Simulation summary

Calculations on CH3C(CH2)CH3* → CH3C(CH2)CH2* + H* on Ru(0001) with harmonic transition-state theory on RPBE//rev-vdW-DF2 yield a log10 of the forward rate constant in s⁻¹ (200 °C) of 7.4, a log10 of the forward rate constant in s⁻¹ (300 °C) of 8.4, a log10 of the forward rate constant in s⁻¹ (400 °C) of 9.1, a log10 of the backward rate constant in s⁻¹ (300 °C, per site at unit coverages) of 5.2 and a log10 of the reaction probability per collision from the gas (300 °C) of -7.8.
Calculations on the reaction Rh(acac)(cod)* → Rh(cyclo[CCH2CH2CHCHCH2CH2CH])(acac)* + H* on Rh(211) (acac: acetylacetonate, cod: 1,5-cyclooctadiene) with harmonic transition-state theory on RPBE//rev-vdW-DF2 yield a log10 of the forward rate constant in s⁻¹ (200 °C) of 12.4, a log10 of the forward rate constant in s⁻¹ (300 °C) of 12.6, a log10 of the forward rate constant in s⁻¹ (400 °C) of 12.8, a log10 of the backward rate constant in s⁻¹ (300 °C, per site at unit coverages) of 5.2 and a log10 of the reaction probability per collision from the gas (300 °C) of -7.7.
Calculations on the reaction MoH2Cp2* → MoH2(cyclo[CCHCHCHCH])(Cp)* + H* on Mo(110) precovered with 11.4 NH per nm² (1.75 nm² cell) with harmonic transition-state theory on r²SCAN+rVV10//rev-vdW-DF2 (remark: the same calculation in rev-vdW-DF2 missed its lab check on clean surfaces' barriers; it may split as it lands; the layer rearranges into a higher form than its reference, and a lower one may exist; the barrier may be too low, as DFT didn't follow the whole path; may be too fast, as any rise to the separated fragments isn't counted) yield a log10 of the forward rate constant in s⁻¹ (200 °C) of -1.5, a log10 of the forward rate constant in s⁻¹ (300 °C) of 0.9 and a log10 of the forward rate constant in s⁻¹ (400 °C) of 2.6.
Calculations on the reaction Ir(C2H4)2(Cp)* + H* → Ir(C2H4)2* + CpH* on Ir(111) with harmonic transition-state theory on r²SCAN+rVV10//rev-vdW-DF2 (remark: the same calculation in rev-vdW-DF2 missed its lab check on barriers; the path may rise further; only an estimate, as no saddle converged) yield a log10 of the forward rate constant in s⁻¹ (200 °C, per site at unit coverages) of 0.9, a log10 of the forward rate constant in s⁻¹ (300 °C, per site at unit coverages) of 3.1, a log10 of the forward rate constant in s⁻¹ (400 °C, per site at unit coverages) of 4.6 and a log10 of the backward rate constant in s⁻¹ (300 °C, per site at unit coverages) of -19.0.